GeBiSbTe4, Hf substituting for Sb in a sheet, 1 in 4 by DFT-PBE (remark: doubtful) → vacuum work function 4.56 eV
HfZrSi2 (P21/m), (010) surface, 7.6 Å film by DFT-PBE → vacuum work function 3.56 eV
Mn2ZnAl (P4/mmm), (110) surface, 7.7 Å film by DFT-PBE → vacuum work function 4.40 eV
TaW, (010) slab, t_film ≈ 12 Å, surface ∥ parent {110}_cubic by DFT (LDA) → vacuum work function 5.01 eV